We ran PBEsol on Sn-site Ge (Ge_{Sn}) (site 1 of 2) in indium tin telluride (InSn3Te4) in #123 (1 out of 12) and found that its density of states within about 0.4 eV of the Fermi level is 0.273 states/eV per atom.
When a neutral C-site vacancy (V_{C}) (next to 3 Si and 1 Sn) in SnSi5C2Ge4 in #1 (24-atom host supercell) is calculated with HSE06, the density of states within about 0.4 eV of the Fermi level is 0.145 states/eV per atom.
When a neutral Si-site vacancy (V_{Si}) (4-fold site) in zirconium nickel silicide (Zr3Ni2Si4) in #12 (27-atom host supercell) is calculated with r²SCAN, the density of states within about 0.4 eV of the Fermi level is 0.458 states/eV per atom.
We ran HSE06 on Pd8AgZn2 in C2/m and found that its density of states within about 0.4 eV of the Fermi level is 0.445 states/eV per atom.
When O-site Br (Br_{O}) in tetragonal rutile VO2 (1 out of 16) is calculated with r²SCAN (remark: doubtful: the cells may differ in a second way, such as a distortion that only some of them made, so their differences needn't come from the stated change), the density of states within about 0.4 eV of the Fermi level is 0.213 states/eV per atom.
When yttrium palladium arsenide (YPdAs2) in #12 is calculated with r²SCAN, the density of states within about 0.4 eV of the Fermi level is 0.619 states/eV per atom.
When Y substituting for La (site 2 of 2) in La3Co2Ni4 in C2/m (1 in 9) is calculated with HSE03, the density of states within about 0.4 eV of the Fermi level is 0.535 states/eV per atom.
When C-site Si (Si_{C}) (site 3 of 3) in Ti8C4O3 in #12 (1 out of 8) is calculated with r²SCAN, the density of states within about 0.4 eV of the Fermi level is 0.433 states/eV per atom.
We ran HISS on tetragonal Pt2Si and found that its density of states within about 0.4 eV of the Fermi level is 0.201 states/eV per atom.
We ran r²SCAN on Al-site Pb (Pb_{Al}) (11-fold site) in ε-Fe5Al8 (1 out of 16) and found that its density of states within about 0.4 eV of the Fermi level is 0.403 states/eV per atom, its spin polarisation near the Fermi level is -23.78 %, its net spin moment of the cell is 17.46 μB and its largest spin moment on one atom is 2.455 μB.
We ran PBEsol on Al-site Cd (Cd_{Al}) (3-fold site) in intermetallic PdAl3 in #11 (with 5.56% cadmium) and found that its density of states within about 0.4 eV of the Fermi level is 0.273 states/eV per atom.
We ran r2SCAN+SOC on a neutral Ta-site vacancy (V_{Ta}) in intermetallic Ta2Mn in #139 (27-atom host supercell) and found that its density of states within about 0.4 eV of the Fermi level is 0.654 states/eV per atom.